Calculated properties

Ca2Bi4Sb (I4/mmm); r2SCAN+rVV10; colour CIELAB (L*) 89; colour CIELAB (a*) -1; colour CIELAB (b*) 14; colour CIELAB (C*) 14